Calculated properties

| formula | symmetry | method | result |
|---|---|---|---|
| Al3Ga2P3As2 | R3m | MACE-MPA-0 (machine-learned potential) | single-crystal elastic constant C44 35.35 GPa; ν (Hill average) 0.294; Vickers hardness predicted by an empirical model 6.092 GPa; longitudinal wave velocity of the polycrystalline aggregate 6.270 km s⁻¹; polycrystalline shear wave velocity 3.385 km s⁻¹; θ_D from the mean sound velocity 402.4 K |
| TaTiWMo | F-43m | r2SCAN | single-crystal elastic constant C44 49.21 GPa; ν (Hill average) 0.385; longitudinal wave velocity of the polycrystalline aggregate 4.742 km s⁻¹; polycrystalline shear wave velocity 2.052 km s⁻¹; θ_D from the mean sound velocity 272.0 K |
| Al4Ni5Sc | P4/mmm | MACE-MPA-0 (machine-learned potential) | single-crystal elastic constant C44 83.62 GPa; ν (Hill average) 0.328; longitudinal wave velocity of the polycrystalline aggregate 6.229 km s⁻¹; polycrystalline shear wave velocity 3.152 km s⁻¹; θ_D from the mean sound velocity 450.2 K |
| CaRu3B2 | P6/mmm | SevenNet-l3i5 (machine-learned potential) | single-crystal elastic constant C44 106.1 GPa; ν (Hill average) 0.341; longitudinal wave velocity of the polycrystalline aggregate 6.557 km s⁻¹; polycrystalline shear wave velocity 3.225 km s⁻¹; θ_D from the mean sound velocity 453.9 K |
| Hf2CP | P63/mmc | MACE-MPA-0 (machine-learned potential) | single-crystal elastic constant C44 136.0 GPa; ν (Hill average) 0.250; longitudinal wave velocity of the polycrystalline aggregate 5.517 km s⁻¹; polycrystalline shear wave velocity 3.187 km s⁻¹; θ_D from the mean sound velocity 425.8 K |
| ZnAuYLa | F-43m | SOGGA | single-crystal elastic constant C44 30.37 GPa; ν (Hill average) 0.346; longitudinal wave velocity of the polycrystalline aggregate 3.493 km s⁻¹; polycrystalline shear wave velocity 1.693 km s⁻¹; θ_D from the mean sound velocity 197.2 K |
| In2SeS | R3m | PET-OMAD-S (machine-learned potential) | single-crystal elastic constant C44 18.92 GPa; ν (Hill average) 0.291; longitudinal wave velocity of the polycrystalline aggregate 3.528 km s⁻¹; polycrystalline shear wave velocity 1.914 km s⁻¹; θ_D from the mean sound velocity 219.9 K |
| NbLi3Se3Te | R3m | PET-OMAD-S (machine-learned potential) | single-crystal elastic constant C44 8.02 GPa; ν (Hill average) 0.253; longitudinal wave velocity of the polycrystalline aggregate 2.188 km s⁻¹; polycrystalline shear wave velocity 1.258 km s⁻¹; θ_D from the mean sound velocity 133.1 K |